Relaxed structures from a DFT study of Al on In's site near the interface of amorphous Al2O3 on amorphous In3GaZn2O8

They can include metastable forms and reference structures, such as a clean host or a free molecule. Learned potentials proposed many of the starting structures, and made any amorphous part.

A periodic cell (Al105Ga20In59O316Zn40, charge +2), relaxed in HSE06:
540
Lattice="11 11 0 -11 11 0 0 0 26.1985" pbc="T T T"
O -3.468 9.467 0.25
O 7.535 9.467 0.244
O 0.324 10.061 0.208
O 0.321 21.053 0.209
In -2.753 3.524 0.395
In -2.76 14.526 0.387
O -5.472 7.178 0.612
O 5.527 7.183 0.601
In 2.583 3.759 0.652
In 2.579 14.75 0.657
Zn -4.082 11.229 0.79
Zn 6.913 11.224 0.788
Zn -7.411 11.339 0.765
Zn 3.594 11.337 0.769
O -1.759 5.17 1.027
Ga -5.262 5.297 1.046
O -1.752 16.166 1.017
Ga -5.26 16.303 1.034
In 3.465 7.473 1.097
O 1.315 7.715 1.14
In -1.615 9.103 1.068
O -5.011 14.2 1.132
O 5.99 14.202 1.138
In 3.466 18.462 1.099
O 1.314 18.708 1.141
In -1.618 20.087 1.065
O 3.87 5.228 1.413
In 0.098 6.018 1.408
O 3.866 16.22 1.425
In 0.105 17.005 1.413
Zn 0.068 2.431 1.605
Zn 0.056 13.416 1.611
O -1.801 2.253 1.698
O -7.728 9.671 1.745
O 3.268 9.673 1.75
O -1.817 13.262 1.7
Zn -9.665 9.694 1.949
O -7.691 13.038 1.914
O 3.295 13.031 1.926
Zn 1.331 9.719 1.953
O 1.062 3.979 2.277
O 1.051 14.975 2.28
O -1.521 7.499 2.39
O -5.134 11.138 2.432
O 5.846 11.131 2.424
O -1.529 18.489 2.397
O -2.131 10.501 2.58
O 8.863 10.492 2.572
O -10.117 11.797 2.551
O 0.857 11.797 2.575
Zn -2.531 5.745 2.719
O -4.465 16.668 2.741
Zn -2.526 16.728 2.709
O -4.471 5.67 2.753
In -5.638 13.139 2.77
In 5.353 13.131 2.76
O -7.078 7.266 3.163
O 3.926 7.27 3.155
Zn 4.12 5.175 3.407
Zn 4.111 16.164 3.424
Zn -2.118 2.72 3.523
Ga -0.671 11.086 3.518
Ga 10.345 11.1 3.458
Ga -8.644 12.539 3.467
Ga 2.337 12.535 3.48
Zn -2.113 13.722 3.526
O 0.582 6.507 3.611
In -6.742 9.447 3.576
In 4.263 9.445 3.58
O 0.579 17.505 3.62
O 0.255 20.449 3.642
O 0.271 9.447 3.653
O -3.831 12.981 3.941
O 7.167 12.972 3.922
O -1.552 4.499 4.013
O -1.55 15.505 4.022
Ga -0.778 7.746 4.095
In -3.736 10.708 4.129
In 7.262 10.71 4.118
Ga -0.786 18.741 4.099
O -4.872 8.947 4.217
O 6.145 8.939 4.175
O -6.274 14.513 4.191
O 4.714 14.49 4.187
In 0.654 4.442 4.314
Zn 2.324 7.104 4.293
O -7.469 11.348 4.288
O 3.474 11.316 4.309
In 0.651 15.439 4.32
Zn 2.323 18.098 4.304
In 6.427 6.912 4.547
O -0.953 1.474 4.585
In -4.591 6.91 4.564
O -0.955 12.496 4.615
O 2.673 5.272 4.834
O 1.784 2.575 4.884
O 1.767 13.572 4.902
O 2.668 16.26 4.854
O -2.463 7.146 4.963
O -2.461 18.151 4.988
O -8.081 8.711 5.234
O 2.955 8.682 5.259
Zn 1.2 9.491 5.411
Zn 1.165 20.503 5.413
O -2.158 10.19 5.556
O 8.769 10.195 5.626
In -4.667 13.9 5.609
In 6.297 13.883 5.584
O -4.151 5.001 5.666
O -4.136 16.005 5.662
O -0.166 8.116 5.893
O 6.297 11.501 5.925
O -0.184 19.115 5.895
In -2.047 5.001 6.028
Zn -6.634 11.512 6.022
O -4.608 11.519 5.99
In -2.037 16.008 6.045
Zn 4.287 11.489 6.051
In 3.158 3.857 6.171
In 3.113 14.851 6.221
O 0.094 4.882 6.284
O -5.842 6.949 6.266
O 5.24 6.987 6.284
O 0.101 15.873 6.303
Zn 1.188 1.595 6.528
In -1.871 12.071 6.464
In 9.196 12.068 6.459
Zn 1.153 12.57 6.53
O -6.448 13.384 6.61
O 4.521 13.367 6.628
O -2.904 2.937 6.715
In -2.145 8.419 6.762
O -2.877 13.984 6.77
In -2.14 19.412 6.794
O 1.256 10.642 6.918
O -9.91 10.67 6.906
Zn 0.362 6.596 7.056
In 3.903 8.24 7.13
In -7.125 8.278 7.099
Zn 0.365 17.598 7.068
Zn -5.169 5.457 7.282
Zn -5.097 16.493 7.3
O -0.396 2.125 7.433
O -0.403 12.987 7.518
O -1.681 6.458 7.608
O -6.662 10.307 7.588
O 4.386 10.261 7.646
O -1.676 17.456 7.64
O 2.156 2.838 7.748
O 2.127 13.79 7.773
O 1.786 7.758 7.899
O -3.821 8.772 7.918
In 6.481 10.793 7.889
O 1.742 18.799 7.882
O 4.202 4.716 8.033
O 7.22 8.824 8.007
In -4.548 10.786 7.996
O 4.159 15.674 8.059
Ga 0.975 9.48 8.28
Ga 0.891 20.495 8.28
O -2.63 11.563 8.382
O 8.37 11.604 8.382
In -6.958 13.547 8.683
In 4.001 13.466 8.707
In 7.754 13.78 8.791
O -4.192 4.786 8.888
O -0.777 9.201 8.866
O -5.008 12.748 8.944
In -3.181 13.791 8.863
O -0.839 20.206 8.928
O 5.956 12.632 8.959
O -4.165 15.911 8.96
In 0.392 3.04 9.056
In 0.381 14.001 9.104
Zn -2.431 5.661 9.194
O -6.647 8.035 9.176
O 4.47 7.968 9.209
Zn -2.301 16.621 9.261
O -1.561 3.924 9.645
O -1.536 14.858 9.714
Zn 2.169 7.484 9.842
In -4.485 8.13 9.77
In 6.595 8.108 9.827
In -7.023 10.099 9.838
Zn 2.228 18.548 9.816
O 1.899 9.591 9.905
O -9.153 9.672 9.864
In 4.051 10.018 9.902
In 4.789 5.271 9.973
O 3.353 11.953 9.973
O -7.66 12.067 9.954
In 4.733 16.202 10.001
In -1.666 11.065 10.13
O -0.062 1.326 10.249
O -4.915 10.148 10.185
In 9.308 11.136 10.16
O 1.752 3.807 10.414
O -2.553 7.239 10.386
Ga -0.895 8.075 10.383
O -0.066 12.301 10.356
O 1.801 14.804 10.39
O 6.125 10.027 10.544
O -2.51 18.195 10.513
Ga -0.882 19.139 10.507
Zn -9.411 11.51 10.633
O 0.436 6.875 10.669
Zn 1.602 11.453 10.667
O 4.578 14.248 10.717
O -6.397 14.327 10.701
O 0.482 17.97 10.673
Zn -5.024 12.666 10.923
O -2.986 12.663 10.864
Zn 5.956 12.688 10.95
O 7.995 12.784 10.856
O 3.14 6.294 11.014
O -5.057 6.509 11.034
O 3.157 17.329 11.013
O 5.938 6.551 11.19
O -1.169 9.534 11.554
Ga -8.008 13.897 11.557
Ga 2.943 13.905 11.61
O -1.212 20.634 11.614
In -1.917 3.293 11.676
In 1.357 16.378 11.832
In 1.326 5.307 11.871
In -1.728 13.884 11.9
O -7.193 9.504 11.998
O 3.896 9.43 12.117
Zn -3.293 17.223 12.081
Zn -3.269 6.625 12.182
In 4.386 7.344 12.335
In -6.53 7.435 12.261
O -8.817 12.402 12.288
O 2.153 12.391 12.315
O -0.116 14.931 12.434
O -0.181 3.735 12.529
O -3.069 4.731 12.638
O -4.728 8.403 12.746
Zn -5.363 10.255 12.703
Zn 5.728 10.261 12.659
O -5.581 12.153 12.663
O 5.511 12.157 12.725
O -3.005 15.476 12.664
O 2.86 4.176 12.883
O 2.896 15.234 12.871
O 6.227 8.306 13.171
Ga -1.057 9.017 13.339
O -0.928 12.382 13.342
O -0.735 0.863 13.376
Ga -0.639 20.965 13.373
O 7.576 7.769 13.456
Ga 0.997 1.502 13.63
O -2.269 7.63 13.557
Ga 0.892 12.472 13.622
In -8.402 9.446 13.674
In 2.52 9.451 13.688
O 0.608 19.598 13.747
O 0.652 8.422 13.75
O 0.725 5.694 13.921
O 0.699 16.8 13.882
O 3.352 7.467 14.036
O 3.425 18.502 13.994
Al -0.1 4.201 14.212
Ga -5.086 12.957 14.207
Ga 5.988 13.054 14.211
O -5.328 14.808 14.232
Al -0.036 15.241 14.15
Al -3.434 4.265 14.309
O 5.733 14.877 14.254
Al -3.493 15.136 14.328
Zn 3.857 4.418 14.423
O 7.829 13.428 14.373
Zn 3.884 15.465 14.41
O -3.286 13.352 14.483
In -3.872 8.483 14.646
O -9.495 10.977 14.559
O 1.425 10.979 14.566
O -4.653 10.422 14.673
O 0.976 13.929 14.747
O 0.88 2.872 14.811
O 6.351 10.276 14.768
Al 0.731 7.091 14.922
Al 6.854 8.598 14.938
O -1.552 9.95 14.876
O 9.335 9.977 14.89
Al 0.667 18.195 14.87
O -1.595 4.508 15.088
O -1.539 15.435 15.07
In -1.825 12.066 15.247
In 9.164 12.102 15.3
O -3.729 5.726 15.391
O -3.724 16.594 15.413
O -7.907 9.344 15.747
O 3.065 9.343 15.747
O -0.934 18.262 15.734
O 4.063 5.749 15.941
O -0.777 7.261 15.882
Al -7.382 7.6 15.859
Al 3.608 7.591 15.879
O 5.623 7.678 15.922
O -5.755 12.536 15.935
O 5.3 12.567 15.911
O 4.036 16.768 15.93
Al -2.048 6.017 16.006
O -5.387 7.671 15.979
Al -2.043 16.883 15.981
O 1.855 17.852 16.117
O 1.905 6.818 16.178
O 3.01 3.508 16.294
Al -1.22 8.96 16.341
Al -9.146 10.49 16.287
Al 1.844 10.522 16.286
Al -4.849 11.031 16.3
Al 6.144 11.045 16.33
O 3.027 14.532 16.287
Al -1.318 19.95 16.268
Al 5.773 5.821 16.422
Al -5.246 5.86 16.429
O 7.924 8.518 16.483
Al 1.244 13.645 16.515
Al 1.212 2.635 16.593
O -2.906 8.423 16.649
O -0.632 2.076 16.745
Al 2.366 5.167 16.726
O -0.583 13.05 16.692
Al 2.345 16.198 16.696
O -3.171 11.375 16.801
O 7.807 11.435 16.817
O 0.303 9.728 16.945
O -8.969 12.118 16.891
O 2.082 12.147 16.881
O 0.262 20.673 16.89
O 0.632 4.33 17.034
Al -6.459 13.834 16.97
Al 4.553 13.86 16.957
O 0.643 15.316 17.032
O 5.737 15.18 17.226
O -5.269 15.152 17.257
Al -1.234 3.616 17.423
O -5.505 9.828 17.409
O 5.476 9.83 17.424
Al -1.202 14.565 17.397
Al -4.463 8.264 17.517
Al 6.487 8.254 17.542
O -2.117 5.192 17.573
O -2.102 16.15 17.575
O -2.941 13.867 17.815
O 8.035 13.914 17.848
O -7.198 7.734 17.859
O 3.84 7.738 17.869
O -4.398 6.403 17.997
O -4.393 17.421 17.965
Al -3.749 4.483 18.139
Al -3.731 15.417 18.13
O -8.434 10.234 18.194
O 2.582 10.264 18.216
Al -6.932 9.385 18.334
Al -3.092 12.216 18.35
Al 4.059 9.396 18.365
Al 7.895 12.261 18.375
O 4.215 13.026 18.448
O 2.515 16.321 18.444
O 2.527 5.305 18.469
O -6.819 13.009 18.459
Al 0.794 20.617 18.646
Al 0.829 9.634 18.686
Al -8.484 12.114 18.721
Al 2.544 12.144 18.717
O 1.41 2.588 18.76
O 1.429 13.585 18.797
Al 2.692 6.962 18.974
Al 2.673 17.969 18.971
Al 1.083 4.388 19.117
Al 1.093 15.38 19.098
O -0.799 3.518 19.203
O 1.321 8.014 19.17
O -4.546 11.623 19.166
O 6.454 11.619 19.174
O -0.796 14.498 19.187
O 1.289 19.009 19.157
O -4.197 8.55 19.263
O 6.815 8.545 19.264
O -0.857 9.11 19.272
O -0.887 20.108 19.251
O -1.674 11.892 19.361
O 9.314 11.903 19.37
Al -0.13 1.863 19.527
O 0.023 5.779 19.461
O -10.224 11.219 19.526
Al -0.114 12.857 19.539
O 0.026 16.767 19.451
O 0.784 11.222 19.564
Al -3.808 6.825 19.725
Al -3.807 17.803 19.712
O -3.518 4.772 19.892
Al -0.354 7.462 19.922
O -3.523 15.759 19.87
Al -1.578 16.051 19.947
Al -0.362 18.452 19.912
Al -1.586 5.071 19.97
Al -5.949 12.556 19.975
Al 5.063 12.564 19.978
O -2.094 17.819 20.023
O -2.095 6.837 20.051
O -6.501 9.376 20.127
O 4.507 9.375 20.144
Al -4.652 10.013 20.291
Al 6.351 10.01 20.305
Al -1.54 10.368 20.266
Al 9.452 10.368 20.259
O -7.687 11.891 20.404
O 3.343 11.902 20.396
O 3.414 6.792 20.565
O 3.401 17.798 20.559
O 1.818 4.323 20.906
O -5.099 6.414 20.89
O 5.906 6.407 20.882
O 1.82 15.329 20.905
O -5.117 13.855 20.971
O 5.892 13.86 20.974
O -3.054 10.236 21.061
O 7.948 10.237 21.068
O 0.442 1.913 21.251
Al -6.204 7.792 21.3
Al 4.803 7.785 21.316
O 0.43 12.919 21.274
Al -4.902 15.651 21.338
Al 6.106 15.661 21.341
Al -10.059 11.199 21.446
O -5.465 11.389 21.379
O 5.547 11.392 21.39
O -8.948 9.829 21.537
Al -7.234 10.492 21.479
Al 3.769 10.506 21.485
Al 0.929 11.206 21.474
O -1.184 4.657 21.64
O 0.127 7.454 21.632
O 2.055 9.846 21.55
O -1.188 15.651 21.626
O 0.12 18.448 21.622
Al 2.915 5.512 21.66
O -0.613 10.421 21.739
O 10.396 10.419 21.72
Al 2.916 16.516 21.658
O -4.868 8.825 21.953
O 6.143 8.819 21.961
Al 1.343 3.108 22.095
Al 1.346 14.117 22.094
O 4.329 4.586 22.223
O 4.332 15.592 22.223
Al -4.517 12.696 22.306
Al 6.488 12.705 22.311
Al 1.671 8.176 22.398
Al 1.667 19.169 22.39
Al 0.079 5.777 22.531
Al 0.075 16.773 22.52
O -7.409 8.287 22.584
O 3.591 8.293 22.586
Al -3.48 9.6 22.648
Al 7.527 9.603 22.658
O -2.861 13.312 22.692
O 8.144 13.315 22.699
O -3.848 4.871 22.842
O 1.853 6.321 22.809
O -3.85 15.867 22.834
O 1.849 17.321 22.805
Al -2.203 4.125 22.99
O -8.273 13.423 23.017
O 2.729 13.431 23.018
Al -2.205 15.121 22.979
O 0.609 4.061 23.334
O -7.053 10.925 23.284
O 3.95 10.936 23.29
O 0.605 15.065 23.333
Al -0.592 10.005 23.432
O -10.017 11.423 23.417
O 0.986 11.432 23.432
Al -0.575 21.016 23.419
O -2.065 8.913 23.465
Al -6.888 14.4 23.521
Al 4.114 14.409 23.524
O -2.051 19.921 23.461
O -4.01 11.1 23.551
O 6.999 11.104 23.561
O -5.448 13.387 23.688
O 5.555 13.395 23.692
O -1.233 16.9 23.75
O -1.227 5.9 23.763
O 0.707 8.822 23.862
Al -8.387 11.858 23.872
Al 2.617 11.871 23.881
O 0.71 19.817 23.857
O -6.036 6.451 24.087
O 4.973 6.463 24.067
Al -4.491 5.776 24.242
Al -6.902 7.916 24.214
Al 4.101 7.923 24.215
Al -4.486 16.78 24.232
Al -5.623 10.812 24.333
Al 5.38 10.822 24.336
Al -2.473 12.529 24.257
Al 8.526 12.525 24.261
Al -1.8 7.393 24.413
Al -1.793 18.397 24.402
O -1.676 3.367 24.607
O -1.2 11.327 24.562
O 9.806 11.33 24.559
O -1.679 14.366 24.599
O -3.492 7.13 24.839
O -5.658 9.11 24.808
O 5.343 9.118 24.807
O -3.489 18.138 24.826
Al 0.06 3.828 24.967
Al 0.057 14.828 24.967
O 2.777 8.053 25.349
O -7.012 14.388 25.303
O 3.988 14.39 25.306
Al 0.502 0.589 25.359
Al 0.503 11.593 25.354
O 2.776 19.047 25.351
O -8.682 11.589 25.544
O -4.427 4.633 25.59
Al 0.978 8.411 25.622
O 2.321 11.605 25.553
O -3.566 12.796 25.641
O 7.437 12.797 25.648
Al -5.339 13.575 25.588
Al 5.666 13.588 25.59
O -4.424 15.644 25.585
Al 0.977 19.404 25.618
O 0.438 2.309 25.848
O -0.78 7.78 25.788
Al -4.501 8.221 25.817
Al 6.502 8.223 25.808
O -5.837 11.758 25.825
O 5.165 11.767 25.828
O -0.778 18.771 25.785
O 0.427 13.31 25.852
O 1.004 4.921 25.979
O 1.008 15.918 25.978
